Calculated properties

U2Co3Al (P63/mmc) was studied in DFT (PBEsol) (remark: without LO-TO splitting), where its highest phonon wavenumber at q = 0 (without LO–TO splitting) equals 423 1/cm.
Within MACE-MPA-0 (machine-learned potential), monoclinic CoPd2Ge4 (#12) (remark: without LO-TO splitting) is found to have a highest phonon wavenumber at q = 0 (without LO–TO splitting) of 221 1/cm.
monoclinic CsSc5S8 (#12) was studied in MACE-MPA-0 (machine-learned potential) (remark: without LO-TO splitting), where its highest phonon wavenumber at q = 0 (without LO–TO splitting) equals 378 1/cm.
Within PET-OMAD-S (machine-learned potential), tetragonal La5Ag4Cd (#123) (remark: without LO-TO splitting) is found to have a highest phonon wavenumber at q = 0 (without LO–TO splitting) of 106 1/cm.
Within HSE06+D3(BJ), monoclinic C28H20N2O4 (#15) (pressure: 3 GPa) (remark: without LO-TO splitting) is found to have a highest phonon wavenumber at q = 0 (without LO–TO splitting) of 3306 1/cm.
Within MACE-MPA-0 (machine-learned potential), V4CrIr5 (P4/mmm) (remark: without LO-TO splitting) is found to have a highest phonon wavenumber at q = 0 (without LO–TO splitting) of 266 1/cm.
tetragonal Mn5Pb2Al (#139) was studied in DFT (r2SCAN) (remark: doubtful; without LO-TO splitting), where its highest phonon wavenumber at q = 0 (without LO–TO splitting) equals 269 1/cm.
Within DFT (PBEsol), Hf5Mn4Fe (P4/mmm) (remark: without LO-TO splitting) is found to have a highest phonon wavenumber at q = 0 (without LO–TO splitting) of 230 1/cm.